Simulation summary

Ca on the Y site neighboring an O monovacancy in cubic yttrium oxide (charge +1, on the Y site with 6 O at 2.28 Å, atom: Ca with 5 O at 2.22 to 2.34 Å, part of the defect) was studied in r2SCAN ΔSCF (remark: such values missed their lab check, which had only other elements), where its core-level Ca 2p binding-energy shift (relative to Ca on Y's site at charge -1) equals 0.68 eV, its initial-state part of the Ca 2p shift (relative to Ca on Y's site at charge -1) equals 0.76 eV and its final-state (screening) part of the Ca 2p shift (relative to Ca on Y's site at charge -1) equals -0.08 eV.
Ca on the Al site neighboring Ge on the Al site in wurtzite aluminum nitride [P6$_3$mc, #186] (charge 0, atom: Ca with 4 N at 2.18 to 2.24 Å, part of the defect) was studied in PBEsol ΔSCF on r2SCAN geometries (remark: such values missed their lab check, which had only other elements), where its core-level Ca 2p binding-energy shift (relative to Ca on Al's site at charge -1) equals 0.56 eV.